Task: estimate the r2SCAN meta-GGA result for ScBe5 (space group P6/mmm).
Answer: ΔE_f -0.21 eV/atom

Q: What does r2SCAN meta-GGA give for RbBa3(N3)Te3 (space group P21/m)?
A: The crystal density is 4.43 g/cm3, the formation energy with respect to competing phases is 16 meV atom⁻¹ and the atomisation energy per atom is 4.13 eV/atom.

Task: estimate the RPBE result for the +0.5% strained Au3Ni/Re(0001) surface at 400 °C.
Answer: d-band centroid -3.81 eV, energy of the most favorable exchange with the second layer 0.35 eV and adsorption energy of CO -1.06 eV

Q: What does DFT (PBE) give for a (110) slab of cubic Laves phase LaPt2?
A: The surface energy σ is 1.28 J/m².

Q: What does PBE give for platinum on the (111) face of iridium (temperature 250 °C, pressure 100 Pa)?
A: The energy of the most favorable exchange with the second layer is 0.48 eV, the activation barrier for the O + H reaction is 0.85 eV, the E_act for OH + H is 0.25 eV and the cleaning time (log10 of the value in seconds) is -3.66.

Task: estimate the r2SCAN meta-GGA result for RuB4S4 (space group P1).
Answer: ΔE_f -0.18 eV/atom

Task: estimate the r2SCAN meta-GGA result for LiMg6Zn2ScO10 (space group C2/m).
Answer: donor level depth E_C − E_D (hydrogenic model) 35.21 meV, effective Bohr radius of a hydrogenic donor 14.4 Å and static permittivity ε_s in the screened Coulomb potential of a point charge 14.0

Q: What does PET-OMat corrected by r2SCAN+rVV10, by classical dynamics give for NaErMgCl6 (space group Fdd2) (element: Na, temperature: 600, vacancies: 2) (remark: an upper limit)?
A: The log10 of the Na tracer diffusion coefficient (or its upper bound) at 600 K with 2% Na vacancies, from MD with a DFT-corrected potential is -6.71 cm²/s and the log Na-ion conductivity (or upper bound) at 600 K with 2% Na vacancies is -2.43 log₁₀ of S/cm.

Task: estimate the r2SCAN meta-GGA result for Si: silicon with 1 As, 2 N and 1 H added, in charge state +1, structure 369576.
Answer: E − E_start -0.73 eV

Q: What does r2SCAN meta-GGA give for AlB (space group P-3m1)?
A: The volume per atom is 10.6 Å³ per atom.

Task: estimate the DFT (PBE) result for Y5Pb3 (space group P6_3/mcm).
Answer: magnetic moment 0.00 μ_B/atom

Task: estimate the r2SCAN+rVV10 result for Ti2In2N (space group P-3m1).
Answer: volume per atom 16.2 Å³ per atom